Simulation summary

BaSi2-type SrGe₂
functional: r²SCAN shifted to the HSE06 gap
refractive index at 589 nm (along a): 4.62
refractive index at 589 nm (along b): 4.59
refractive index at 589 nm (along c): 5.06

GaZnAgS₃ (space group Cm, #8)
functional: GW (G0W0 from r²SCAN)
calculated band gap: 2.11 eV

V₃Ca₅O₁₂F (space group P6₃/m, #176)
functional: r2SCAN meta-GGA
hole mass (in the ab plane): 14 m_e
hole mass (along c): 10 m_e

Au₃CuF₉ (space group C222₁, #20)
functional: r2SCAN meta-GGA
nearest neighbours (Cu–F): 1.88 Å
nearest neighbours (Au–F): 1.92 Å

Ru₄Mn₂Y₃ (space group P1̄, #2)
functional: r2SCAN meta-GGA
mean Bader charge (Y): 1.55 e
mean Bader charge (Mn): 0.04 e
mean Bader charge (Ru): -1.18 e

CuRuY₂C (space group P4/mmm, #123)
functional: r2SCAN meta-GGA
bulk modulus: 118 GPa

ZnIr₂Si (space group Fm3̄m, #225)
functional: r2SCAN meta-GGA
absorption of a small sphere in water (400 to 700 nm): 13 μm²/μm³
absorption of a small sphere in water (700 to 1350 nm): 6.3 μm²/μm³

AgAcF₄ (space group P4/mmm, #123)
functional: r2SCAN meta-GGA
calculated least direct gap: 3.09 eV
calculated band gap with spin-orbit coupling: 2.92 eV

ZnY₂Se (space group R3̄m, #166)
functional: r2SCAN meta-GGA
unscreened plasma energy of free electrons: 3.47 eV
least unscreened plasma energy over polarisations: 2.60 eV
lowest plasmon: 14.22 eV
plasmonic quality −ε1/ε2 at 633 nm: 0.06
sunlight absorbed by an opaque piece: 53 %
daylight through a 10 nm film: 42 %

NiCO3 (space group Pna21)
functional: r²SCAN+U
electron density of states mass: 13 m_e
effective density of conduction states at 300 K: 1.2e+21 per cm³
distance to the next conduction band of its spin: 0.00 eV
hole mass: 8.8 m_e
hole density of states mass: 9.4 m_e
effective density of valence states at 300 K: 7.2e+20 per cm³

ZrTlLiCl₆ (space group P3̄1c, #163)
functional: r²SCAN+rVV10
mean Bader charge (Li): 0.91 e
mean Bader charge (Tl): 0.80 e
mean Bader charge (Zr): 2.46 e
mean Bader charge (Cl): -0.70 e

Zn₄Ag₃Mg₂ (space group C2/m, #12)
functional: r2SCAN meta-GGA
unscreened plasma energy of free electrons: 7.53 eV
least unscreened plasma energy over polarisations: 6.61 eV
lowest plasmon: 10.16 eV
plasmonic quality −ε1/ε2 at 633 nm: 1.1
sunlight absorbed by an opaque piece: 20 %
daylight through a 10 nm film: 19 %

Bi₂PoO₄Se (space group P4/mmm, #123)
functional: r2SCAN meta-GGA
hole mass (in the ab plane): 0.46 m_e
hole mass (along c): 18 m_e

PdPO₅H (space group P1̄, #2)
functional: r2SCAN meta-GGA
volume: 10.4 Å³/atom

NaTl2PS4 (space group I-42m)
functional: r²SCAN+rVV10
energy above hull: 30 meV/atom
cohesive energy: 3.38 eV/atom
density: 4.96 g/cm³
formation energy with spin-orbit coupling: -0.627 eV/atom

C4H8Cl3MnN (space group Cmc21)
functional: r²SCAN+rVV10
largest spin moment within a sphere: 4.41 μB
mean spin splitting in the top 1 eV of filled states: 0.001 eV
mean spin splitting in the bottom 1 eV of empty states: 0.003 eV
best other order less best altermagnet: -0.1 meV per magnetic atom

PtBa₈Si₂O₁₄ (space group C2/m, #12)
functional: r²SCAN + spin-orbit coupling
valence spin splitting: 0.00 meV
valence spin splitting coefficient α: 0.00 eV Å
conduction spin splitting: 0.00 meV
conduction spin splitting coefficient α: 0.00 eV Å

NpBaKO₄ (space group I4mm, #107)
functional: r2SCAN meta-GGA
volume: 18.2 Å³/atom

Al₅ZnRu₆ (space group Immm, #71)
functional: r2SCAN meta-GGA
permittivity at 633 nm (ε1): -6.1
permittivity at 633 nm (ε2): 3.2

C₁₈H₁₄O (space group P1̄, #2)
functional: r²SCAN+rVV10
distance to the next valence band: 0.11 eV

Cs₂PoF₆ (space group P3̄m1, #164)
functional: r2SCAN meta-GGA
electron mass (in the ab plane): 1.9 m_e
electron mass (along c): 5.2 m_e

VTiAm₂O₆ (space group C2/m, #12)
functional: r²SCAN+U
calculated band gap: 0.00 eV

PrLaNa₂S₄ (space group P2/m, #10)
functional: r²SCAN+rVV10
nearest neighbours (Pr–S): 2.87 Å
nearest neighbours (La–S): 2.88 Å
nearest neighbours (Na–S): 2.95 Å

Zr3Ru2In (space group P4/mmm)
functional: r2SCAN meta-GGA
formation energy: -0.57 eV/atom